Calculated properties

When δ-yttrium dihydride (No. 225) is calculated with PET-OMAD-S (machine-learned potential), the lowest optical phonon at the zone centre (negative if imaginary) is 939.8 cm⁻¹.

We ran PET-OMat-S (machine-learned potential) on cubic CoPdCuIn (No. 216) and found that its lowest optical phonon at the zone centre (negative if imaginary) is 128.2 cm⁻¹.

We ran rev-vdW-DF2 on orthorhombic Cs₂Ca₂Cl₅Br (No. 65) and found that its lowest optical phonon at the zone centre (negative if imaginary) is 13.92 cm⁻¹.

We ran MACE-MPA-0 (machine-learned potential) on Ti2PdCu (Pmm2) and found that its lowest optical phonon at the zone centre (negative if imaginary) is 81.68 cm⁻¹.

We ran rVV10 on trigonal Al₄TeSeS₂ (No. 156) (pressurized to 1.5 GPa) and found that its lowest optical phonon at the zone centre (negative if imaginary) is 29.07 cm⁻¹.

We ran DFT-PBEsol on tetragonal B₂AsN (No. 115) and found that its lowest optical phonon at the zone centre (negative if imaginary) is 306.1 cm⁻¹.

We ran PET-OMAD-S (machine-learned potential) on a two-dimensional crystal of tungsten ditelluride (WTe₂) (in-plane ε_xx = ε_yy = +1%) and found that its lowest optical phonon at the zone centre (negative if imaginary) is 119.6 cm⁻¹.

When a sheet of MoS2 (+3% uniaxial strain along a shortest lattice vector, other dimensions held) is calculated with GFN1-xTB (tight binding), the lowest optical phonon at the zone centre (negative if imaginary) is 231.4 cm⁻¹.

We ran PET-OMat-S+D3(BJ) (machine-learned potential) on monoclinic TaNb₂VO₁₀ (No. 6) and found that its lowest optical phonon at the zone centre (negative if imaginary) is -78.66 cm⁻¹.

We ran PET-OMAD-S (machine-learned potential) on orthorhombic TiZr₂NbSi₄ (No. 47) and found that its lowest optical phonon at the zone centre (negative if imaginary) is -60.23 cm⁻¹.

We ran GFN1-xTB (tight binding) on orthorhombic InGaAlP₃ (No. 44) and found that its lowest optical phonon at the zone centre (negative if imaginary) is 66.51 cm⁻¹.

We ran MACE-MPA-0 (machine-learned potential) on orthorhombic indium(I) iodide (InI) (No. 63) and found that its lowest optical phonon at the zone centre (negative if imaginary) is 21.36 cm⁻¹.